## orthorhombic Hf6Zr3N in Cmc2_1, #36
r2SCAN results
bulk modulus: 117 GPa